First-principles data

Crystal, Symmetry, Case, Method, Remark, Result
4H-carborundum, P63mc, "complex of vanadium at the silicon position and a carbon self-interstitial, 4H polytype, charge +1, spin 1, on the quasi-cubic site of Si, about C3v symmetry, nucleus: C with 3 Si at 1.85 to 1.86 Å and 1 V at 1.97 Å, 1.97 Å from the atom with the most spin, mean of 3 alike", HSE06, the ground state is unsure, "isotropic ¹³C hyperfine coupling constant -3.00 MHz; dipolar part of the ¹³C hyperfine interaction, (A∥ − A_iso)/2 3.78 MHz; Voronoi atomic spin population ρ 0.067 electrons; site-projected net spin of p character (PAW sphere) 0.028 electrons"
F_O in amorphous In-Zn oxide (In:Zn = 1:1), -, "at an O site originally bonded to Zn at 1.92 Å, Zn at 1.96 Å, Zn at 2.04 Å, In at 2.21 Å", HSE06, a learned potential made the glass; not checked against measurements; one site in one model; includes a lasting rearrangement of the glass, "Fermi level, counted upwards from the conduction band minimum, at which the ion takes two electrons and parts into a neutral O vacancy and a distant ion (charge +1) 0.97 eV"
"amorphous mixed oxide of indium, gallium and zinc in the atomic proportions 2:1:2", -, "O atom (bonded to 3 In and 1 Zn; 3.39 Å from the defect) at an O vacancy (charge 0; the missing O was bonded to 2 In and 1 Ga; nearest metals In at 1.5 Å, In at 2.0 Å, Ga at 2.1 Å, Ga at 3.2 Å and Zn at 3.4 Å)", HSE06 on r2SCAN geometries, such values missed their lab check; a learned potential made the glass, ¹⁷O quadrupolar coupling constant C_Q -2.04 MHz
bilayer of GaSe-type GaInS2 (S-Ga-In-S from the bottom) on HfSe2 in AbC AbbA stacking, -, "sites lettered from the bottom, anions in capitals, strained to a common lattice", rev-vdW-DF2, not checked against measurements, electrostatic potential jump from the vacuum below to the vacuum above -334.7 mV; interlayer shear mode of rigid layers 16.6 cm⁻¹; out-of-plane rigid-layer mode frequency 28.1 cm⁻¹
zircon-type hafnium(IV) silicate, -, "antimony at the hafnium position (Sb_Hf), charge 0, spin 1/2, about D2d symmetry", DD-PBE0 on HSE06 geometries, this charge is never the stable one, total spin-up minus spin-down population of the Hf atoms 0.00 electrons; total spin-up minus spin-down population of the O atoms 0.61 electrons; total spin-up minus spin-down population of the Sb atoms 0.36 electrons; total spin-up minus spin-down population of the Si atoms 0.03 electrons
α-quartz germanium(IV) oxide, -, "fluorine at the oxygen position (F_O), net spin 1 μB at charge 0 and 0 μB at charge -1, in a metastable form at charge 0", HSE06, one charge is never the lowest (negative U); it has rearranged away from the named sites, transition level ε(0/−) measured from the VBM 3.80 eV; transition level ε(0/−) measured down from the CBM 1.78 eV
"amorphous mixed oxide of indium, gallium and zinc in the atomic proportions 2:3:1", -, "O atom (bonded to 2 In and 2 Ga at 1.92 to 2.26 Å), defect-free, quenched sample 7", HSE06 on r2SCAN geometries, such values missed their lab check; a learned potential made the glass, ¹⁷O quadrupolar coupling constant C_Q -1.11 MHz
a free-standing (0001) film of 4 cation layers cut from hexagonal (P-3m1) La2O3, -, "indexed on a 3.9 × 3.9 × 6.1 Å cell, 2×2 cell, with 1 NH3 taken up on each face per 53 Å² cell", r2SCAN+rVV10, not checked against measurements, "longitudinal surface stress along the 7.86 Å edge of the surface cell (negative if compressive) 2.83 N/m; τ⊥ (surface stress normal to the 7.86 Å cell edge, tension positive) 2.85 N/m; absolute off-diagonal component of the surface stress tensor, with one axis along the 7.86 Å cell edge 0.01 N/m"
"germanium (111), monolayer hydrogen-terminated (one H per top Ge atom), after 2.4 H per nm² are replaced by fluorine", -, "reaction H(surface) + HF(g) → F(surface) + H2(g), 1.25 nm² cell", rev-vdW-DF2//r2SCAN+rVV10, r2SCAN+rVV10 missed its lab check on metals, "coverage-averaged reaction energy, 0 → this coverage -0.41 eV; average ΔE of reaction over the coverage range from 0.8 per nm² to the present coverage -0.40 eV"
reactant complex (RC) of the protolysis Si(OCH3)3(OH)(g) + H2O(g) → Si(OCH3)2(OH)2(g) + CH3OH(g), -, singlet, ωB97X-D3(BJ), -, Si–O distance (bond broken in the reaction) 1.65 angstrom; Si-O Mayer bond order (bond broken by the reaction) 1.09; H–O distance (bond broken in the reaction) 0.98 angstrom; H-O Mayer bond order (bond broken by the reaction) 0.97; Si-O internuclear distance for the bond formed in going from reactants to products 3.41 angstrom; silicon-oxygen bond order from Mayer analysis for the bond that the reaction forms 0.04
amorphous In-Ga-Zn oxide (In:Ga:Zn = 10:1:1), -, "O atom (bonded to 3 In and 1 Ga; to 4 In without the defect; 2.27 Å from the defect) at an O vacancy holding two H (charge 0; as two H on metals; the missing O was bonded to 2 Ga and 1 Zn; nearest metals Ga at 1.6 Å, Ga at 2.1 Å, Zn at 2.1 Å, Ga at 3.2 Å and In at 3.5 Å)", r2SCAN, such values missed their lab check; a learned potential made the glass; includes a lasting rearrangement of the glass, ¹⁷O quadrupolar coupling constant C_Q -2.73 MHz; electric-field-gradient (EFG) asymmetry η 0.06
amorphous ternary oxide containing gallium and zinc in a mole ratio of 1 to 2, -, "O atom (bonded to 1 Ga and 2 Zn; 3.77 Å from the defect) at an O vacancy holding one H (charge -1; as H on metal; the missing O was bonded to 4 Zn; nearest metals Zn at 1.8 Å, Zn at 1.8 Å, Zn at 2.0 Å, Zn at 2.2 Å and Ga at 3.1 Å)", HSE06 on r2SCAN geometries, "such values missed their lab check; a learned potential made the glass; it may ionize in a larger cell; metals trap two of the electrons, and in HSE06 such forms are almost never as stable as charge +1", ¹⁷O quadrupolar coupling constant C_Q 5.21 MHz
cubic metallic silver (Ag), Fm-3m, "hafnium replacing silver at the pure edge (1/2)⟨110⟩ dislocation, Burgers vector 1/2⟨110⟩, line along ⟨112⟩, glide plane (111), one defect per 9.9 Å of line", PBEsol, -, shortest bond length of Hf at the dislocation core 2.81 angstrom; Löwdin charge on Hf at the dislocation core -0.25 e; lowest-energy site to core center distance 6.3 angstrom; excess Voronoi volume of its most stable site in the clean dislocation core 5.7 %
a free-standing (001) film of 6 cation layers cut from monoclinic (P21/c) HfO2, -, "2×1 cell, bare, doped with 2 Dy for Hf and 1 O vacancy per 53 Å² cell, dopants in the second cation layer", r2SCAN+rVV10, not checked against measurements; includes a lasting rearrangement of the host, "average bond-vector change from doping in cation layer 1, counting from the doped side 0.87 angstrom; average bond-vector change from doping in cation layer 2, counting from the doped side 0.70 angstrom; average bond-vector change from doping in cation layer 3, counting from the doped side 0.21 angstrom; average bond-vector change from doping in cation layer 4, counting from the doped side 0.09 angstrom; average bond-vector change from doping in cation layer 5, counting from the doped side 0.05 angstrom; average bond-vector change from doping in cation layer 6, counting from the doped side 0.03 angstrom"
product complex for the gas-phase protonolysis reaction PtH3F3 + H2 → PtH4F2 + HF, -, triplet, ωB97X-D3(BJ), -, H-F internuclear distance for the bond formed in going from reactants to products 0.95 angstrom; hydrogen-fluorine bond order from Mayer analysis for the bond that the reaction forms 0.91
wurtzite GaN co-doped with Mg (16.7% of cation sites) and Ti (16.7% of cation sites), -, "(0001) film at 0% biaxial strain, one quasi-random Ga32Mg8Ti8N48 cell, uniform polarization reversal through the layered hexagonal structure", r2SCAN, not checked against measurements, "activation barrier for ferroelectric switching 375.7 meV per formula unit; E_reversed − E_initial (dopants fixed in place) 1.2 meV per formula unit; c-axis spontaneous polarization, half the polarization change on switching 126.9 μC/cm²"